{"formula": "Co₄Ge₄VW₃", "sg": "Pm", "xc": "DFT-r2SCAN", "average bond length from V to its 11 closest atoms [Å]": 2.721, "average bond length from W to its 11 closest atoms [Å]": 2.737}
{"formula": "Co₄Ge₄V₃W", "sg": "Pm", "xc": "DFT-r2SCAN", "average bond length from V to its 11 closest atoms [Å]": 2.690, "average bond length from W to its 11 closest atoms [Å]": 2.708}